Computed values

tetragonal calcium indium telluride CaIn2Te4 in I4/m / HSE06 hybrid DFT / ΔEf: -0.76 eV per atom
orthorhombic scandium iridium silver boride ScIr2AgB2 in Cmmm / DFT-LDA (remark: doubtful: it includes the strain energy of another functional's geometry) / ΔEf: -0.29 eV per atom
trigonal scandium aluminum tungsten oxide ScAlWO6 in P312 / LAK (remark: doubtful: it includes the strain energy of another functional's geometry) / ΔEf: -3.07 eV per atom
triclinic SrGaB2S2O4 in P-1 / DFT (PBEsol) / ΔEf: -1.84 eV per atom
monoclinic Mg2Cd2Hg2Te3S3 in C2 / r2SCAN meta-GGA / ΔEf: -0.73 eV per atom
tetragonal WRh2Al intermetallic in P4/mmm / DFT-LDA / ΔEf: -0.64 eV per atom
cubic Ca2AuGa intermetallic in Fm-3m / r2SCAN meta-GGA / ΔEf: -0.62 eV per atom
hexagonal tantalum niobium boride Ta2NbB6 in P6/mmm / r2SCAN meta-GGA / ΔEf: -0.71 eV per atom